1. Li2MgIn2VO6 [C2/m], start: r²SCAN+U: G0W0@r2SCAN+U splitting of the conduction edge between the spins by G0W0 from r2SCAN+U 0.00 eV, splitting of the valence edge between the spins by G0W0 from r2SCAN+U 0.00 eV